Calculated properties

At the PBEsol on r²SCAN geometries level, amorphous Ta4N5 with one added Ga atom (optimized from starting points in the largest free-volume pockets, avg. over sites) (remark: the same calculation in r2SCAN missed its lab check; a learned potential made the glass; some hops end in hardly any well; other atoms move most in some hops; some hops don't start from their lowest state; single hops understate the barrier to diffusion) shows a barrier of the easiest single hop of 1.08 eV.

At the TASK on r²SCAN+rVV10 geometries level, hexagonal MoTe2 (2H, P63/mmc) with 6.25% N occupancy of the Te site (1.6×10²¹ N atoms/cm³) (layered crystal in bulk form, neutral dopant superlattice, r2SCAN+rVV10 cell parameters of the undoped host, SOC excluded) (remark: not checked against measurements) shows a theoretical change in the band gap on doping (between the host-like band edges) of 0.465 eV.

At the r²SCAN level, an O atom (bonded to 3 In and 1 Ga; 3.08 Å from the defect) at an O vacancy with one H 2.2 Å away (charge -1; as H on metal; the missing O was bonded to 1 In, 1 Ga and 2 Zn; the metals nearest to the vacant site are Ga at 1.7 Å, Zn at 1.8 Å, Zn at 2.3 Å, In at 2.4 Å and Zn at 2.9 Å) in a-InGaZnO4 (cooling rate 3 K/ps) (remark: such values missed their lab check; a learned potential made the glass; metals trap two of the electrons, and in HSE06 such forms are almost never as stable as charge +1) shows a quadrupole coupling C_Q of ¹⁷O of -1.61 MHz and a field-gradient asymmetry η of 0.57.

According to RPBE//rev-vdW-DF2, Si2H6 on IrSi(011) (axes b < a < c), Si termination, precovered with 7.6 Si per nm² (A = 1.57 nm²) (remark: the same calculation in rev-vdW-DF2 missed its lab check on clean surfaces; an adsorbed state may be short-lived; it may split as it lands; it binds differently on the clean surface) has a change in adsorption energy from the clean surface (positive if weaker) of -0.06 eV.